Calculated properties

## platinum monosulfide [P4_2/mmc]
GFN1-xTB (tight binding) results
remark: doubtful: it relaxed to a cell whose proportions differ from the given one's by over 8%
minimum optical phonon frequency ω_min at the Γ point (imaginary modes negative): 76.12 cm-1

## ordered Ta0.4Nb0.6P [Amm2]
PET-OMAD-S (machine-learned potential) results
minimum optical phonon frequency ω_min at the Γ point (imaginary modes negative): 99.36 cm-1

## TaHfSi2 [Pmmm]
MACE-MPA-0 (machine-learned potential) results
minimum optical phonon frequency ω_min at the Γ point (imaginary modes negative): -92.19 cm-1

## 4H-germanium, biaxial ε∥ = -1.5%, (0001) plane
PET-OMAD-S (machine-learned potential) results
minimum optical phonon frequency ω_min at the Γ point (imaginary modes negative): 47.46 cm-1

## ordered Si0.5Ge0.5 [Cm], under 1 GPa pressure
MACE-MPA-0 (machine-learned potential) results
minimum optical phonon frequency ω_min at the Γ point (imaginary modes negative): 99.62 cm-1

## MoRu [P4/mmm]
MACE-MPA-0 (machine-learned potential) results
minimum optical phonon frequency ω_min at the Γ point (imaginary modes negative): 100.8 cm-1

## ordered Ge0.125Si0.875 [Pm], uniaxial strain ε = -1.2% along [001]
PET-MAD-S 1.6 (machine-learned potential) results
minimum optical phonon frequency ω_min at the Γ point (imaginary modes negative): 94.89 cm-1

## ZrHfBiLiO6 [I-4]
SevenNet-l3i5 (machine-learned potential) results
minimum optical phonon frequency ω_min at the Γ point (imaginary modes negative): -261.6 cm-1

## ZnMn3N [Pm-3m]
BLYP results
remark: not the ground state; doubtful
minimum optical phonon frequency ω_min at the Γ point (imaginary modes negative): 155.7 cm-1

## V2Ti [Fd-3m]
LDA results
minimum optical phonon frequency ω_min at the Γ point (imaginary modes negative): -108.8 cm-1

## EuCO3 [R3m]
PBE results
minimum optical phonon frequency ω_min at the Γ point (imaginary modes negative): 63.25 cm-1

## CoPt2Ni9 [P4/mmm]
MACE-MPA-0 (machine-learned potential) results
minimum optical phonon frequency ω_min at the Γ point (imaginary modes negative): 83.63 cm-1